Calculations on the (11-20) surface of wurtzite zinc sulphide (3.8 Å film) with WC (remark: doubtful: it includes the strain energy of another functional's geometry) yield a surface energy γ of 0.47 J/m².

Calculations on the (10-11) surface of trigonal tellurium (P3<sub>1</sub>21, #152) (9.6 Å film) with PBEsol yield a surface energy γ of 0.24 J/m².

With PBEsol, we obtain for the (110) surface of zinc-blende BP (F-43m) (8.0 Å film) (remark: doubtful: it includes the strain energy of another functional's geometry) a surface energy γ of 2.18 J/m².

Calculations on the (010) surface of ordered In<sub>0.5</sub>Sc<sub>0.25</sub>Al<sub>0.25</sub>N (Cm, #8) (3.4 Å film) with r2SCAN (remark: doubtful: it includes the strain energy of another functional's geometry) yield a surface energy γ of 1.33 J/m².

Calculations on the (11-20) surface of SnGe<sub>2</sub>SeTe<sub>2</sub> (P3m1, #156) (6.2 Å film) with PET-OMAD-S (machine-learned potential) yield a surface energy γ of 0.49 J/m².

With SevenNet-l3i5 (machine-learned potential), we obtain for the (001) surface of VF2 (P42/mnm) (6.6 Å film) a surface energy γ of 1.00 J/m².

Calculations on the (100) surface of BaCdPF (P4/nmm, #129) (13.1 Å film) with MACE-MPA-0 (machine-learned potential) yield a surface energy γ of 0.61 J/m².

Calculations on the (111) surface of body-centered cubic thallium (5.7 Å film) with RPBE (remark: doubtful: it includes the strain energy of another functional's geometry) yield a surface energy γ of 0.16 J/m². In experiments on Tl (phase not stated), the mean surface energy is 0.56 J/m² (553 K).

Calculations on the (101) surface of Mo<sub>2</sub>Co (I4/mcm, #140) (9.2 Å film) with EAM (force field) yield a surface energy γ of 2.26 J/m².

Calculations on the (111) surface of L12 PdCu<sub>3</sub> (Pm-3m, #221) (6.4 Å film) with SevenNet-l3i5 (machine-learned potential) yield a surface energy γ of 1.19 J/m².

Calculations on the (110) surface of CoCu<sub>3</sub> (Fm-3m, #225) (8.1 Å film) with PBE yield a surface energy γ of 1.48 J/m².

Calculations on the (010) surface of ordered TiSi<sub>0.5</sub>Ge<sub>0.5</sub> (C2/m, #12) (7.3 Å film) with PET-MAD-S 1.6 (machine-learned potential) yield a surface energy γ of 1.65 J/m².

Calculations on the (001) surface of Nb (Im-3m) (21.5 Å film) with PBE yield a surface energy γ of 2.30 J/m². Measurements on Nb (Im-3m) find a mean surface energy of 2.1 J/m² (high temperature, printed temperature unit doubtful).

Calculations on the (10-10) surface of zincite (zinc oxide) (5.7 Å film) with PW91 yield a surface energy γ of 1.00 J/m².

With SevenNet-0 (machine-learned potential), we obtain for the (110) surface of full-Heusler VMn<sub>2</sub>Al (6.1 Å film) a surface energy γ of 2.29 J/m².

Calculations on the (11-20) surface of GaBN<sub>2</sub> (R3m, #160) (5.8 Å film) with PBEsol yield a surface energy γ of 0.49 J/m².

Calculations on the (11-20) surface of Zn2SeS (P3m1) (9.7 Å film) with PBE (remark: doubtful: it includes the strain energy of another functional's geometry) yield a surface energy γ of 0.38 J/m².

With SevenNet-0 (machine-learned potential), we obtain for the (100) surface of Bi2Se3 (Pnma) (17.5 Å film) a surface energy γ of 0.02 J/m².

Calculations on the (001) surface of AlTaO<sub>4</sub> (aluminum tantalate) (P2/c, #13) (9.8 Å film) with PBEsol yield a surface energy γ of 1.64 J/m².

With PET-OMAD-S (machine-learned potential), we obtain for the (110) surface of ordered Ba<sub>0.5</sub>Sr<sub>0.5</sub>O (P4/mmm, #123) (8.2 Å film) a surface energy γ of 0.43 J/m².

Calculations on the (10-10) surface of In<sub>6</sub>AsP<sub>2</sub>Sb<sub>3</sub> (P31m, #157) (6.7 Å film) with WC (remark: doubtful: it includes the strain energy of another functional's geometry) yield a surface energy γ of 0.45 J/m².

Calculations on the (100) surface of NbMo (Cmmm, #65) (8.1 Å film) with PET-OMAD-S (machine-learned potential) yield a surface energy γ of 3.11 J/m².

Calculations on the (110) surface of CaV<sub>2</sub>O<sub>6</sub> (calcium metavanadate) (C2/m, #12) (6.9 Å film) with r2SCAN (remark: doubtful: it includes the strain energy of another functional's geometry) yield a surface energy γ of 0.51 J/m².

With PBE, we obtain for the (11-20) surface of Li4Cl3Br (R-3m) (7.4 Å film) a surface energy γ of 0.24 J/m².

Calculations on the (100) surface of IrNiGe<sub>2</sub> (Pmn2<sub>1</sub>, #31) (5.4 Å film) with PBE yield a surface energy γ of 1.50 J/m².

With PBE, we obtain for the (10-10) surface of TaMoN<sub>2</sub> (P-3m1, #164) (7.4 Å film) (remark: doubtful: it includes the strain energy of another functional's geometry) a surface energy γ of 2.08 J/m².

With PBEsol, we obtain for the (100) surface of ordered Ga<sub>0.25</sub>Al<sub>0.75</sub> (P2<sub>1</sub>/m, #11) (6.6 Å film) (remark: doubtful: it includes the strain energy of another functional's geometry) a surface energy γ of 0.85 J/m².

With PBEsol, we obtain for the (110) surface of cadmium germanium phosphide chalcopyrite (4.0 Å film) a surface energy γ of 0.61 J/m².

With PBEsol, we obtain for the (11-20) surface of TaNbN2 (P-6m2) (8.9 Å film) a surface energy γ of 2.87 J/m².

With vdW-DF-C09, we obtain for the (101) surface of BeTa<sub>2</sub> (I4/mcm, #140) (9.4 Å film) (remark: doubtful: it includes the strain energy of another functional's geometry) a surface energy γ of 3.47 J/m².

With PET-OMat-S (machine-learned potential), we obtain for the (010) surface of PdAuSn8 (C222) (11.5 Å film) a surface energy γ of 0.30 J/m².

Calculations on the (10-10) surface of hexagonal Laves phase Be<sub>2</sub>V (3.8 Å film) with PBE (remark: doubtful: it includes the strain energy of another functional's geometry) yield a surface energy γ of 3.26 J/m².